Calculated properties

- IrCo5 (space group C2/m): SevenNet-l3i5 (machine-learned potential) lowest optical phonon at the zone centre (negative if imaginary) 72.69 cm⁻¹
- Zr8Mo (space group I4/mmm): r²SCAN lowest optical phonon at the zone centre (negative if imaginary) -54.97 cm⁻¹
- CaPbHgO2Cl2 (space group Cm): MACE-MPA-0 (machine-learned potential) lowest optical phonon at the zone centre (negative if imaginary) 46.35 cm⁻¹
- BaPbHf2O6 (space group Pmm2), +6.75% shear strain between [001] and [010]: PBEsol lowest optical phonon at the zone centre (negative if imaginary) 43.49 cm⁻¹, mean electronic relative permittivity 5.333, long-wavelength refractive index (mean over directions) 2.309
- CoPtNi2 (space group P4/mmm): EAM (force field) lowest optical phonon at the zone centre (negative if imaginary) 150.6 cm⁻¹
- KAc2OsSe6 (space group Fm-3m): SevenNet-0 (machine-learned potential) lowest optical phonon at the zone centre (negative if imaginary) -97.59 cm⁻¹
- Nb2ReS6 (space group Cm): rVV10 lowest optical phonon at the zone centre (negative if imaginary) 141.9 cm⁻¹
- B3AlN4 (space group Amm2): PET-OMat-S (machine-learned potential) lowest optical phonon at the zone centre (negative if imaginary) 307.2 cm⁻¹
- anti-CdCl2-type Cs2O (space group R-3m), -1.5% biaxial strain in the (0001) plane: PET-OMat-S (machine-learned potential) lowest optical phonon at the zone centre (negative if imaginary) 52.26 cm⁻¹
- Ga7P2N4Sb (space group R3m): PET-OMAD-S (machine-learned potential) lowest optical phonon at the zone centre (negative if imaginary) 20.58 cm⁻¹
- ordered Hg0.5Mg0.5Se0.25Te0.75 (space group P3m1): PET-OMat-S (machine-learned potential) lowest optical phonon at the zone centre (negative if imaginary) 20.64 cm⁻¹
- CS2 (space group P42/mnm), +2.25% biaxial strain in the (001) plane, other dimensions held: rVV10 lowest optical phonon at the zone centre (negative if imaginary) 54.15 cm⁻¹
- FeGaO4 (space group P21/c): MACE-MPA-0 (machine-learned potential) (remark: not the ground state) lowest optical phonon at the zone centre (negative if imaginary) 109.7 cm⁻¹
- V2WSi6 (space group C222): MACE-MPA-0 (machine-learned potential) lowest optical phonon at the zone centre (negative if imaginary) 160.2 cm⁻¹
- BaZnInGa2 (space group Imm2): PET-OMAD-S (machine-learned potential) lowest optical phonon at the zone centre (negative if imaginary) 62.01 cm⁻¹
- Cu2ZnSiSSe3 (space group Cm): PET-OMat-S (machine-learned potential) lowest optical phonon at the zone centre (negative if imaginary) 63.53 cm⁻¹
- LaY3As4 (space group Cmmm): PET-OMat-S (machine-learned potential) lowest optical phonon at the zone centre (negative if imaginary) 84.27 cm⁻¹
- NaZnAsO4 (sodium zinc arsenate) (space group I-4): PBEsol lowest optical phonon at the zone centre (negative if imaginary) 113.9 cm⁻¹, mean electronic relative permittivity 2.967, long-wavelength refractive index (mean over directions) 1.722, birefringence (extraordinary less ordinary index) 0.028
- Au7Cu (space group Fmmm): PBEsol lowest optical phonon at the zone centre (negative if imaginary) 41.77 cm⁻¹
- UAgSn (space group P63/mmc): PBEsol lowest optical phonon at the zone centre (negative if imaginary) -37.19 cm⁻¹
- Co3Ni2 (space group P-3m1): EAM (force field) lowest optical phonon at the zone centre (negative if imaginary) 41.73 cm⁻¹
- Sc3Fe2Cu6Ni (space group R-3m): PET-OMat-S (machine-learned potential) lowest optical phonon at the zone centre (negative if imaginary) 79.29 cm⁻¹
- LiO2Br (space group Cmcm): rev-vdW-DF2 lowest optical phonon at the zone centre (negative if imaginary) 52.87 cm⁻¹
- Co6Ag2FeNi (space group Amm2): PET-OMat-S (machine-learned potential) lowest optical phonon at the zone centre (negative if imaginary) 21.75 cm⁻¹
- TiSiO4 (titanium orthosilicate) (space group Pmmm): PBEsol lowest optical phonon at the zone centre (negative if imaginary) -128.4 cm⁻¹
- ordered Hg0.75Zn0.25S0.25Te0.25Se0.5 (space group Amm2): Stillinger-Weber (force field) lowest optical phonon at the zone centre (negative if imaginary) 43.97 cm⁻¹
- C5H9NO3S (space group P1), at 4.5 GPa: PET-OMat-S+D3(BJ) (machine-learned potential) lowest optical phonon at the zone centre (negative if imaginary) 106.7 cm⁻¹
- C8H6I4 (space group P-1): PET-OMAD-S+D3(BJ) (machine-learned potential) lowest optical phonon at the zone centre (negative if imaginary) 38.06 cm⁻¹
- Mg2ZnHg3O6 (space group C2/m): MACE-MPA-0 (machine-learned potential) lowest optical phonon at the zone centre (negative if imaginary) 76.88 cm⁻¹
- Nb3Cr (space group Immm): PBEsol lowest optical phonon at the zone centre (negative if imaginary) 168.0 cm⁻¹
- C2Cl4N3P (space group Cmcm), at 2 GPa: PET-MAD-S 1.6+D3(BJ) (machine-learned potential) lowest optical phonon at the zone centre (negative if imaginary) 39.73 cm⁻¹
- Sc5HfCu4 (space group P4/mmm): PET-OMat-S (machine-learned potential) lowest optical phonon at the zone centre (negative if imaginary) 51.39 cm⁻¹